Task: estimate the r2SCAN+U result for Na₂MgMnO₄ (P2/c).
Answer: largest atomic moment 2.67 μB, magnetisation 0.00 T and lead of parallel spins over the best other order -1 meV per magnetic atom